Computed values

| formula | symmetry | theory | spectral width of the indefinite-permittivity range [eV] | mean imaginary part of the interband dielectric function from 800 to 2500 nm |
|---|---|---|---|---|
| Ti8MnCu3 | P4/mmm | DFT (r2SCAN) | 0.00 | 42 |